First-principles data

Within r²SCAN with HSE06 band edges, a substitutional Ni impurity at the Te site (Ni_Te) in hexagonal BaGeTeO6 [P-6c2, #188] (remark: further charges may be stable) is found to have a 300 K emission peak width (FWHM) for capture of a VBM hole by the -2 charge state of 0.51 eV.